[DFT (PBEsol)] pyrite-type OsSe₂: length of lattice vector a = 5.931 Å, crystal density = 11.08 g/cm³, mean distance to the closest neighbouring atom = 2.463 Å, shortest interatomic contact = 2.463 Å; vs measured: a = 5.945 Å (pyrite type)